## monoclinic Zn2GeSiN4 (P21, no. 4), substitutional cobalt impurity at the zinc site (Co_Zn), Wyckoff position 2a (0.08, 0, 0.37)
r2SCAN with HSE06 band edges results
ZPL energy for electron capture by the +1 charge state: 2.99 eV
lattice reorganization energy λ (e⁻ capture, initial q = +1): 0.41 eV
avg. phonon energy (e⁻ capture at q = +1): 79 meV
lower limit on the Huang–Rhys factor for electron capture by a center of charge +1: 5.2
classical CC-diagram barrier to nonradiative electron trapping by a defect of charge +1: 4.05 eV
luminescence peak if a centre of charge +1 captures an electron radiatively: 2.58 eV

## trigonal Ge3TeSe2 (P3m1, no. 156), (10-10) surface, terminated by half a plane of GeSe over GeTe, from the bulk band edges
HSE06 hybrid DFT results
electron affinity (EA): 4.15 eV

## CuInSeS (Cc), Cu vacancy
DD-RSH-CAM results
(0/-1) CTL above the VBM: 0.05 eV
(0/-1) CTL below the CBM: 1.33 eV

## orthorhombic Mg2GeSe4 (Pnma, no. 62), selenium on the germanium site (Se_Ge)
HSE06 hybrid DFT results
(+2/+1) CTL above the VBM: 0.19 eV
(+2/+1) CTL below the CBM: 2.24 eV
(+1/0) CTL above the VBM: 0.72 eV
(+1/0) CTL below the CBM: 1.71 eV
(0/-1) CTL above the VBM: 1.66 eV
(0/-1) CTL below the CBM: 0.76 eV

## alpha-quartz silica (P3221, no. 154), carbon–tin complex (C_Si–Sn_Si)
r2SCAN meta-GGA results
remark: the host may rearrange around C_Si–Sn_Si(-1); the host may rearrange around C_Si–Sn_Si(-2)
(-1/-2) CTL above the VBM: 4.91 eV

## orthorhombic VRh (Cmmm, no. 65), neutral rhodium vacancy defect (Va_Rh), Rh-rich conditions
r2SCAN meta-GGA results
unrelaxed defect formation energy: 3.35 eV
variation of the total magnetic moment: 0.0 μ_B

## monoclinic Pt2GaSn (P21/m, no. 11), (100) surface, terminated by Ga over Sn
r2SCAN meta-GGA results
isotropic part of the surface stress tensor (positive for tension): -0.2 N/m

## YPdPtSi2 (P4/nmm), (100) surface, ending in YPdPtSi2 over YPdPtSi2
r2SCAN meta-GGA results
Δz of surface Y (positive away from the slab center): -0.18 Å
Δz of surface Pd (positive away from the slab center): -0.26 Å
Δz of surface Pt (positive away from the slab center): 0.05 Å